DFT results

formula, space group, theory, bulk modulus [GPa]
monoclinic As3Ga2PSb2, "Cm, No. 8", SevenNet-0 (machine-learned potential), 47
ScZnSi, P-6m2, PET-OMat-S (machine-learned potential), 75
monoclinic AlAsBiIn, "Pm, No. 6", SevenNet-0 (machine-learned potential), 42
tetragonal Hg4SSeTe2, "P4/mmm, No. 123", PET-OMat-S (machine-learned potential), 51